compound  method  remark  result
IrF2(a) → IrF(a) + F(a) on the Ir(111) facet  rev-vdW-DF2  -  Ir-F distance in the transition state (breaking bond) 2.04 Å; magnitude of the transition state's imaginary frequency (rigid slab) 88 cm-1; net Bader charge on the adsorbate in the transition state -0.35 e; zero-point correction to the forward barrier -0.01 eV
IrF* dissociation into Ir* + F* over Si-terminated IrSi(011) (axis order b < a < c)  rev-vdW-DF2  the saddle has no imaginary mode on a rigid slab; an earlier saddle may be higher  Ir-F distance in the transition state (breaking bond) 2.67 Å; net Bader charge on the adsorbate in the transition state -1.49 e; zero-point correction to the forward barrier 0.00 eV